Simulation summary

## In<sub>4</sub>Al<sub>2</sub>N<sub>3</sub>P<sub>3</sub> (space group C222, No. 21), in the Ga<sub>4</sub>Al<sub>2</sub>N<sub>3</sub>P<sub>3</sub> lattice
GGA-PBEsol results
density of states N(E) averaged over approximately E<sub>F</sub> ± 0.4 eV: 0.146 states/eV per atom

## MnIr<sub>3</sub> (space group P4/mmm, No. 123), +2.25% equibiaxial strain in (110), other strain components zero
MS1 results
remark: not the ground state
density of states N(E) averaged over approximately E<sub>F</sub> ± 0.4 eV: 0.991 states/eV per atom
maximum atom-resolved spin moment: 3.248 μ_B

## ZrTa2Ru6In3 (space group Cmmm)
GGA-PBEsol results
density of states N(E) averaged over approximately E<sub>F</sub> ± 0.4 eV: 0.247 states/eV per atom
G<sub>VRH</sub>: 104.7 GPa
Young's modulus (Voigt–Reuss–Hill average): 270.3 GPa
largest normal-mode wavenumber at the simulation cell's Brillouin-zone center: 237.0 cm⁻¹
alloy formation enthalpy from the P4/mmm parent compounds TaRu<sub>2</sub>In and ZrRu<sub>2</sub>In: -22.35 meV/atom
polycrystalline Poisson's ratio ν (Hill average): 0.291

## V<sub>2</sub>Pd<sub>8</sub>NiRu (space group C2/m, No. 12), +2.4% strain applied along the [010] axis
WC results
density of states N(E) averaged over approximately E<sub>F</sub> ± 0.4 eV: 1.137 states/eV per atom